First-principles data

* amorphous In-Zn oxide (In:Zn = 5:1), In atom (bonded to 5 O at 2.06 to 2.18 Å), defect-free, quenched sample 6: HSE06 on r²SCAN geometries (remark: such values missed their lab check, which had only other elements; a learned potential made the glass) ¹¹⁵In nuclear quadrupole coupling constant (C_Q) 126 MHz
* amorphous In2O3 (a-In2O3), In atom (bonded to 6 O at 2.07 to 2.43 Å), defect-free, quenched sample 6: DFT-r2SCAN (remark: such values missed their lab check, which had only other elements; a learned potential made the glass) ¹¹⁵In nuclear quadrupole coupling constant (C_Q) -346 MHz, η_Q 0.40
* amorphous In-Ga oxide (In:Ga = 1:1), In atom (with a share of the trapped electrons; neighbours O at 2.09, 2.22, 2.30 and 2.34 Å; nearest metal In at 2.80 Å; 4.23 Å from the defect) at interstitial H (charge -1; as a hydroxyl; nearest metals In at 2.5 Å, In at 2.5 Å, In at 2.6 Å, In at 2.8 Å and Ga at 3.0 Å): DFT-r2SCAN (remark: such values missed their lab check, which had only other elements; a learned potential made the glass; metals trap two of the electrons, and in HSE06 such forms are almost never as stable as charge +1; includes a lasting rearrangement of the glass) ¹¹⁵In nuclear quadrupole coupling constant (C_Q) -231 MHz, η_Q 0.61
* amorphous InZnO_x (In/Zn = 2/1), In atom (with a share of the trapped electrons; neighbours O at 2.18, 2.19, 2.24 and 2.33 Å; nearest metal In at 3.14 Å; 2.86 Å from the defect) at interstitial H (charge -1; as a hydroxyl; nearest metals Zn at 2.3 Å, In at 2.5 Å, In at 2.7 Å, In at 2.8 Å and In at 2.9 Å): DFT-r2SCAN (remark: such values missed their lab check, which had only other elements; a learned potential made the glass; it may ionize in a larger cell; metals trap two of the electrons, and in HSE06 such forms are almost never as stable as charge +1) ¹¹⁵In nuclear quadrupole coupling constant (C_Q) 290 MHz, η_Q 0.57